DFT results

Calculations on Mo in the Σ = 5 (210) symmetric tilt boundary of fcc Ir, tilt axis [001] (substitutional solute on the Ir site, 6.05 atoms nm⁻²) with DFT-r2SCAN yield a shortest Mo-Ir distance of 2.59 Å, a Bader charge of the Mo solute of 1.21 e and an expansion normal to the boundary, relative to the clean one of 0.02 Å.